First-principles data

Q: What does vdW-DF-C09 give for 3R-WS2 (R3m) (-3.6% biaxial strain in the (0001) plane)?
A: The me* is 0.42 mₑ.